With r²SCAN, we obtain for intermetallic Ca8LaPt6 [No. 148] an imaginary dielectric function ε_2 (interband only) at 3 eV of 12 and an imaginary dielectric function ε_2 (interband only) at 5 eV of 5.6.